Calculated properties

formula & case & method & remark & result \\
\hline
amorphous InGaZnO4 generated with a cooling rate of 270 K/ps & O atom (bonded to 2 Ga and 1 Zn; 2.80 Å from the defect) at an O vacancy (charge 0; the missing O was bonded to 1 In, 1 Ga and 2 Zn; nearest metals Zn at 1.8 Å, Ga at 1.9 Å, In at 2.0 Å, Zn at 2.5 Å and Zn at 3.7 Å) & HSE06 on r²SCAN geometries & such values missed their lab check; a learned potential made the glass & C_Q (e²qQ/h) of ¹⁷O 5.35 MHz \\
In-Ga-Zn oxide (amorphous, 4:1:1 metal atomic ratio) & O atom (bonded to 2 In and 2 Ga; 2.93 Å from the defect) at an O vacancy holding one H (charge -1; as H on metal; the missing O was bonded to 3 In and 1 Zn; nearest metals Ga at 1.7 Å, In at 1.7 Å, In at 2.5 Å, In at 2.9 Å and Zn at 3.2 Å) & LAK on r²SCAN geometries & such values missed their lab check; a learned potential made the glass; metals trap two of the electrons, and in HSE06 such forms are almost never as stable as charge +1 & C_Q (e²qQ/h) of ¹⁷O 3.36 MHz \\
indium gallium oxide (amorphous, 3 In per 1 Ga) & O atom (bonded to 4 In at 2.12 to 2.35 Å), quenched sample no. 1, free of defects & r²SCAN & such values missed their lab check; a learned potential made the glass; the sign means little, as η is near 1 & C_Q (e²qQ/h) of ¹⁷O -1.87 MHz; electric-field-gradient (EFG) asymmetry η 1 \\